Simulation summary

With DFT (r2SCAN), we obtain for an H atom (neighbours Ga at 1.53 Å (which has 3 O), Ga at 2.10 Å (5 O); nearest O at 2.30 and 2.45 Å) at an O vacancy holding one H (charge -1; as H on metal; the missing O was bonded to 1 In, 2 Ga and 1 Zn; nearest metals Zn at 1.5 Å, Ga at 1.8 Å, Ga at 2.1 Å, Zn at 2.6 Å and In at 3.6 Å) in amorphous InGaZnO_x (In/Ga/Zn molar ratio 2/3/1) (remark: such values missed their lab check, which had only other elements; a learned potential made the glass; metals trap two of the electrons, and in HSE06 such forms are almost never as stable as charge +1) a quadrupole coupling C_Q of ²H of 0.089 MHz and a field-gradient asymmetry η of 0.23.
With transition-state theory on r2SCAN+rVV10 (no better than guessing on published processes), we obtain for the initial uptake of tricarbonyl(cycloheptatriene)molybdenum after the inhibitor 3-hexyne (100 Pa; a layer with a one-molecule gap in each cell wherever it stays) on clean Mo(110) vs. amorphous SiO₂ with 4.1 OH/nm² (precursor partial pressure 10 Pa) (remark: this method missed its lab check on sticking probabilities; first steps on ideal surfaces, not a film's selectivity; one patch of a glass that a learned potential made; the limits are for a further step that takes 1 s or no time; the slab has a lower form; this approach missed its lab check on selectivity; uptake on Mo(110) is rough; uptake on SiO2 may be too low) a lower limit of log10 of the uptake rate on Mo(110) over that on SiO2 (250 °C) of 5.8, a lower limit of log10 of the uptake rate on Mo(110) over that on SiO2 (350 °C) of 5.7, a upper limit of log10 of the uptake rate on Mo(110) over that on SiO2 (250 °C) of 8.5 and a upper limit of log10 of the uptake rate on Mo(110) over that on SiO2 (350 °C) of 10.0.
With harmonic transition-state theory on RPBE//rev-vdW-DF2, we obtain for the elementary step Si₂H₆(ad) → SiH₃SiH₂(ad) + H(ad) on acac-modified Ru(0001) (ligand density 1.9 nm⁻²) (1.59 nm² cell, acac: acetylacetonate) a log10 of the reaction probability per collision from the gas (300 °C, if the layer doesn't block it) of 0.0.
With optB88-vdW//rev-vdW-DF2, we obtain for the dissociation step MoO(HCl)(NH)(ad) → MoO(NH)(ad) + HCl(ad) on β-Mo₂N(001) with mixed Mo/N termination (remark: this method puts whole depositions too far uphill) a reaction energy (each species adsorbed separately) of -0.12 eV.
Calculations on V_O + 2 F near the m-HfO₂(001)/a-SiO₂ interface (m-HfO₂ side of interface 1, defect-interface separation 0.2 Å) with hybrid DFT (HSE06) (remark: one site in one model) yield a net spin moment (charge state 0) of 0.00 μB.
With HSE06-D3(BJ)//r2SCAN+rVV10, we obtain for the reaction O-Hf(NEtMe)3* → O-Hf(NEtMe)(NMeCHMe)* + HNEtMe (hydrogen transfer between ligands; following O-H* + Hf(NEtMe)4 → O-Hf(NEtMe)3* + HNEtMe; the grafted Hf is bonded to one O and one OH of the surface) on OH-terminated α-cristobalite SiO₂(101), 4.9 single SiOH/nm² (cell cross-section 1.63 nm² parallel to the surface) (remark: not checked against measurements) an activation barrier of 1.45 eV.
Calculations on the Nb adatom on the Nb/Si-terminated (112̄0) surface of C40 NbSi₂ (ideal bulk truncation, energetically most favorable termination) with RPBE (remark: not checked against measurements; this ideal face wouldn't be stable in equilibrium) yield an effective formation energy (against the bulk, stoichiometric crystal at 300 °C) of 1.24 eV.
With r2SCAN+rVV10, we obtain for a top Zn atom (originally bonded to 3 O) carrying 2 OiPr (the surface has 2 H on its O atoms) on clean wurtzite ZnO(101̄0) surface (simulation cell with a 1.34 nm² cross-section parallel to the surface) a Bader charge of the Zn atom of 1.32 e, a total Bader charge of the ligands of -1.28 e, an outward displacement of the Zn atom of 0.39 Å, a length of the Zn atom's shortest bond to the surface of 1.95 Å and a number of the Zn atom's remaining bonds to the surface of 2.
Calculations on an O atom (bonded to 4 Ga; 3.08 Å from the defect) at interstitial H (charge -1; as a hydroxyl; nearest metals Ga at 2.3 Å, Ga at 2.4 Å, In at 2.6 Å, Ga at 2.8 Å and Ga at 3.0 Å) in In-Ga-O in the amorphous phase (In:Ga at. ratio 1:5) with HSE06 on r2SCAN geometries (remark: such values missed their lab check; a learned potential made the glass; metals trap two of the electrons, and in HSE06 such forms are almost never as stable as charge +1) yield a quadrupole coupling C_Q of ¹⁷O of -4.32 MHz.
Calculations on the W (bcc)/RuSi (CsCl prototype) junction with both layers (110)-oriented (bottom-to-top order, 11:6 surface-cell match, maximum strain 2.1%, 9° twist between close-packed rows of successive crystals) with DFT (r2SCAN) (remark: an idealized interface) yield a net Bader charge per area of the lower W of 2.2 e/nm² and a net Bader charge per area of the upper RuSi of -2.2 e/nm².
With DFT-PBEsol, we obtain for w-GaN:Y with Y at 16.7% of cation sites (+2% biaxially strained (0001) film, disorder represented by a single Ga₄₀Y₈N₄₈ SQS, concerted polarization flip through the flat-layered hexagonal structure) a spontaneous polarization (half the charge switched along c) of 111.3 μC/cm².
With PBE0-D3(BJ)//ωB97X-D3(BJ), we obtain for electron-impact cracking of C₂F₃Br gas to C₂F₃⁺ + Br + 2e⁻ (parent molecule: bromotrifluoroethylene) (remark: a ground state's spin is unsure) a thermochemical threshold energy at 0 K of 13.30 eV.